{"compound": "single Nb atom on suspended single-layer 1T-PtS2 with one V_S in the top face", "method": "HSE06+rVV10 on r2SCAN+rVV10 geometries", "remark": "not checked against measurements; assumes that the spin changes freely; a lower state that displaces an atom of the sheet isn't counted", "barrier to pass through the sheet from its deepest site [eV]": 1.78}
{"compound": "one Cr atom on free-standing monolayer GaSe with one Se vacancy in the upper face", "method": "rev-vdW-DF2 on r2SCAN+rVV10 geometries", "remark": "not checked against measurements; the highest hop lies on one face, not in the crossing; leaving the opening costs more", "barrier to pass through the sheet from its deepest site [eV]": 2.43}
{"compound": "one Ir atom on free-standing monolayer GaS with one S vacancy in the upper face", "method": "RPBE on r2SCAN+rVV10 geometries", "remark": "not checked against measurements; the highest hop lies on one face, not in the crossing", "barrier to pass through the sheet from its deepest site [eV]": 5.50}
{"compound": "one Cr atom on a free-standing pristine PtSe2 monolayer with the octahedral 1T structure", "method": "rev-vdW-DF2 on r2SCAN+rVV10 geometries", "remark": "not checked against measurements; may not be converged; assumes that the spin changes freely", "barrier to pass through the sheet from its deepest site [eV]": 1.24}